DFT results

We ran r²SCAN on the (210) surface of TmMn4Si2 (P42/mnm) and found that its specific surface energy is 1.79 J/m^2.
When Hg2WO4 (C2/c) is calculated with r2SCAN+U, the mass per unit volume is 9.40 g/cm3 and the E_hull (compound itself excluded from the hull) is -28 meV/atom.
We ran r²SCAN on Sc2Ni6B (Fm-3m) and found that its mass per unit volume is 7.10 g/cm3, its E_hull (compound itself excluded from the hull) is -16 meV/atom, its E_coh is 5.17 eV per atom and its DOS at E_F is 0.53 per eV per atom.
When Na2MgCl4 (Pbam) is calculated with HSE06, the calculated bandgap is 6.51 eV.